Simulation summary

Q: What does DFT-PBEsol give for Mg2Cd3S4Se [Imm2] (+1.5% biaxial strain in the (001) plane)?
A: The strain energy E_s is 1.527 meV/atom and the mean biaxial stress (tension positive) is 0.658 GPa.

Task: estimate the DFT-PBEsol result for monoclinic Cu2SiS3 [Cc] ((001) biaxial strain, ε = +1.5%).
Answer: strain energy E_s 4.273 meV/atom and mean biaxial stress (tension positive) 2.644 GPa

Task: estimate the r2SCAN-L result for LaHfNbO6 [P-31c] (+1% biaxial strain in the (0001) plane, other dimensions held).
Answer: strain energy E_s 3.088 meV/atom and mean biaxial stress (tension positive) 3.936 GPa

Q: What does PET-OMat-S (machine-learned potential) give for CuAl2-type iron digermanide (-2.4% strain along the [001] axis, no transverse cell relaxation)?
A: The strain energy E_s is 7.341 meV/atom and the stress along the uniaxial loading direction (positive for tension) is -6.763 GPa.

Q: What does DFT-r2SCAN give for monoclinic Cd3Ca2Se4Te [Cm] (+1.5% uniaxial strain parallel to [100])?
A: The strain energy E_s is 1.330 meV/atom and the stress along the uniaxial loading direction (positive for tension) is 1.104 GPa.

Q: What does DFT-r2SCAN give for rhombohedral Zn3Cd4S5Te2 [R3m] ((0001) biaxial strain, ε = -1%)?
A: The strain energy E_s is 1.507 meV/atom and the mean biaxial stress (tension positive) is -0.961 GPa.

Q: What does DFT-r2SCAN give for tetragonal Al3P2As [I-4m2] ((001) biaxial strain, ε = +1.5%)?
A: The strain energy E_s is 3.854 meV/atom and the mean biaxial stress (tension positive) is 1.912 GPa.

Q: What does DFT-PBEsol give for tetragonal aluminium niobate [I-4m2] ((001) biaxial strain, ε = -1%)?
A: The strain energy E_s is 2.568 meV/atom and the mean biaxial stress (tension positive) is -3.384 GPa.